r2SCAN+rVV10 run on (110) surface of germanium with every outermost atom terminated by a single hydrogen atom, etch step (*Ge)(*GeH)2Ge(CH3) + H2O(g) → (*Ge)(*GeH)Ge(CH3)(OH) + *GeH2 (H2O breaking the Ge-Ge chain bond), periodic slab with a lateral area of 1.36 nm² (remark: this method missed its lab check on barriers; a higher saddle may lie on the way; the saddle covers only part of the step) finished: ΔE‡ relative to the adsorbed reactants = 2.32 eV, barrier height relative to the separated reactants = 2.12 eV, Ea (reverse) = 0.74 eV
rev-vdW-DF2//r2SCAN+rVV10 run on (0001)-oriented beta-Si3N4 with surface concentrations of 6.0 NH2/nm2 and 6.0 NH/nm2, reaction N-H* + B(OiPr)3 → N-B(OiPr)2* + iPrOH (first ligand exchange), periodic cell with a 1.50 nm² cross section (remark: r2SCAN+rVV10 missed its lab check on barriers; a higher saddle may lie on the way) finished: barrier height ΔE‡ referenced to the adsorbed reactant state = 1.39 eV, ETS relative to the separated reactants = 0.68 eV, reverse barrier from the adsorbed products = 1.12 eV, effective barrier with desorption included (largest climb from any state to a later one along the reaction path) = 1.39 eV
HSE06-D3(BJ)//r2SCAN+rVV10 with a CCSD(T) cluster correction run on OH-terminated amorphous SiO2 (4.1 OH nm⁻²), reaction O-H* + O-InEt2* → (O)2InEt* + C2H6 (later ligand exchange; following O-H* + InEt3 → O-InEt2* + C2H6; the grafted In is bonded to one O and one OH of the surface), periodic cell with a 1.45 nm² cross section (remark: r2SCAN+rVV10 missed its lab check on barriers; one patch of a glass that a learned potential made) finished: Ea = 1.41 eV, reverse barrier from the adsorbed products = 1.66 eV
HSE06-D3(BJ)//r2SCAN+rVV10 with a ωB97M-V cluster correction run on hydrogen-passivated Si(100)-2×1 surface with one H bonded to each dimer Si atom, reaction Si-H* + TaF5 → Si-TaF4* + HF (ligand exchange on a hydrogen-ended surface), periodic cell with a 1.18 nm² cross section (remark: not checked against measurements) finished: barrier height ΔE‡ referenced to the adsorbed reactant state = 1.90 eV, ETS relative to the separated reactants = 1.24 eV, reverse barrier from the adsorbed products = 0.46 eV, effective barrier with desorption included (largest climb from any state to a later one along the reaction path) = 1.90 eV